First-principles data

1. hexagonal Sn₂Fe₃Ti₃ (space group P6̄m2): revTPSS magnetic moment per atom 0.55 Bohr magnetons per atom
2. ordered W₀.₅Mo₀.₅S₂, 2D sheet: DFT-PBE work function Φ 5.79 eV
3. orthorhombic TiGeSi (space group F222), (001) plane strained biaxially by -0.5%: DFT-PBEsol longest Si bond length in the first coordination shell 2.798 Å, lattice strain Δd/d0 of the (001) planes 0.199 %
4. orthorhombic ordered Sn₀.₅Ge₀.₅S (space group Pmc2₁): r2SCAN+rVV10 calculated electronic band gap 1.10 eV